Formula & System & Theory & Remark & Band position (harmonic approximation) [cm-1] \\
\hline
Q³ α-cristobalite SiO₂(101) surface (4.9 SiOH nm⁻²) & band of the bend of OH bonded to Hf and Si (one mode per cell) at the reacting site after the step O-H* + HfCp(NMe2)3 → O-Hf(NMe2)3* + CpH, cell covering 1.6 square nanometres & rev-vdW-DF2 & such values missed their lab check in r2SCAN+rVV10; the product may have lower forms & 928 \\